Y₆PtZn₅ [Cmmm] by r2SCAN → calculated band gap 0.0 eV